Simulation summary

r2SCAN run on amorphous InGaZnO4, Ga atom (bonded to 5 O; to 4 O without the defect; 3.34 Å from the defect) at an O vacancy holding two H (charge 0; as two H on metals; the missing O was bonded to 1 Ga and 2 Zn; nearest metals Zn at 1.5 Å, Zn at 2.7 Å, Zn at 2.8 Å, Zn at 3.5 Å and Ga at 3.5 Å) (remark: such values missed their lab check; a learned potential made the glass; the structure isn't a minimum in HSE06; includes a lasting rearrangement of the glass) finished: gallium-71 quadrupolar coupling C_Q = -7.8 MHz, asymmetry parameter of the nuclear quadrupole interaction = 0.59